| compound | space group | system | functional | cell volume per atom [Å3/atom] |
|---|---|---|---|---|
| TaNbCo4Al6 | I4/mmm | - | AM05 | 12.9 |
| Zn2SeTe | I-42d | - | PBEsol+D3 | 24.2 |
| Rb6Au4BrCl | I4/mmm | - | GGA-PBEsol | 32.4 |
| CdCuOS | P4/nmm | +0.75% biaxial strain in the (100) plane | r²SCAN | 16.4 |